When the perovskite polymorph of KNbO<sub>3</sub> ((110) film, -2% biaxial epitaxial strain, Amm2, a<sub>pc</sub> ≤ b<sub>pc</sub>) is calculated with PBEsol (remark: not checked against measurements), the mean Nb polar displacement along the a axis is 0.125 Å, the b component of the average Nb polar displacement is 0.125 Å and the average c-axis polar displacement of niobium atoms is 0.000 Å.